Compound & Case & Functional & Result \\
\hline
fifth intermediate in the aqueous cleavage of the Si-N bond of Si(NH2)3-NHSi(CH3)3 (a cluster model of SiCN) by H3PO4 & 3 further explicit waters, etchant at 1 mol/L, associative path; at this point: adduct & ωB97M-V/SMD//B3LYP-D4 & Si–N(leaving group) Wiberg bond index 0.85; IAO-derived charge of the silicon center 1.75 e; intrinsic atomic orbital (IAO) charge of the departing nitrogen -1.16 e; WBI(Si–O, new bond) 0.78 \\
TS3 (Si–N bond cleavage, Si nitride model cluster Si(NHSiH$_3$)$_2$F-NHSiH$_3$, aqueous OH⁻ etchant) & 3 further explicit waters, etchant at 1 mol/L, associative path; at this point: Si-N breaks and H transfer & ωB97M-V/SMD//B3LYP-D4 & Si–N(leaving group) Wiberg bond index 0.31; IAO-derived charge of the silicon center 1.78 e; intrinsic atomic orbital (IAO) charge of the departing nitrogen -0.96 e \\
sixth transition state in the aqueous cleavage of the Si-N bond of Si(NH2)2(OH)-N(SiH3)2 (a cluster model of silicon nitride) by water (helped by H3PO4) & 3 further explicit waters, etchant at 1 mol/L, associative path; at this point: Si-O forms & ωB97M-V/SMD//B3LYP-D4 & Si–N(leaving group) Wiberg bond index 0.67; IAO-derived charge of the silicon center 1.77 e; intrinsic atomic orbital (IAO) charge of the departing nitrogen -1.33 e; Wiberg bond index of the forming Si–O bond 0.16 \\
first intermediate of Si-N bond cleavage by H$_2$PO$_4$⁻ in the silicon nitride cluster model Si(NH$_2$)$_3$-NH$_2$ in aqueous solution & 3 further explicit waters, etchant at 1 mol/L, associative path; at this point: adduct & ωB97M-V/SMD//B3LYP-D4 & Si–N(leaving group) Wiberg bond index 0.72; IAO-derived charge of the silicon center 1.72 e; intrinsic atomic orbital (IAO) charge of the departing nitrogen -1.00 e; WBI(Si–O, new bond) 0.54 \\